Computed values

Within r2SCAN+rVV10, Sn3Bi in Fm-3m is found to have a ratio of absorption cross-section to particle volume for a small sphere suspended in water at wavelengths of 400 to 700 nm of 4.9 μm²/μm³ and a ratio of absorption cross-section to particle volume for a small sphere suspended in water at wavelengths of 700 to 1350 nm of 1.1 μm²/μm³. Within r2SCAN+rVV10, triclinic C12H10Cl3N2Sb in P-1 is found to have an antimony 5s occupation number per atom of 1.9, a band center ε_5s − E_VBM of occupied Sb states of -7.02 eV, an antimony 5p occupation number per atom of 1.7, a band center ε_5p − E_VBM of occupied Sb states of -3.73 eV, a chlorine 3p occupation number per atom of 5.5 and a band center ε_3p − E_VBM of occupied Cl states of -2.14 eV.